Calculated properties

crystal  symmetry  system  functional  remark  result
MnFe4Pd4Ni  P4mm  -  MS1  -  density of states within about 0.2 eV of the Fermi energy 0.579 states/eV per atom; spin polarization around the Fermi energy -49.00 %; maximum atom-resolved spin moment 3.734 μB
Ge<sub>2</sub>NiRu  No. 11  -  r2SCAN  -  formation energy -0.11 eV atom⁻¹
Al<sub>2</sub>Ir<sub>2</sub>MnNiZr<sub>2</sub>  No. 115  -  LDA  -  theoretical bandgap 0.00 eV
CdLi<sub>4</sub>N<sub>2</sub>  No. 12  (0001) in-plane biaxial strain of +1.2%  PBEsol  -  atomic volume 11.1 Å^3/atom
AgCrTe<sub>2</sub>  No. 8  -  r2SCAN  not the ground state  mean distance d<sub>avg</sub> of the 7 nearest atoms from the Cr site 2.839 Å
AuBiNiSbSr  No. 129  -  r2SCAN  -  atomic volume 23.8 Å^3/atom
Sr2Mo2CP2  C2/m  +1% biaxial strain in the (100) plane  PBEsol  -  atomic volume 19.7 Å^3/atom
CuNi<sub>5</sub>P  No. 123  -  SevenNet-l3i5 (machine-learned potential)  -  formation energy -0.22 eV atom⁻¹